CoSn3 in Cmmm | DFT-r2SCAN | volume per atom: 22.2 Å3/atom
Mn3Cu in P4/nmm, #129, (1 1 0) face | DFT-r2SCAN | specific surface energy: 1.52 J/m^2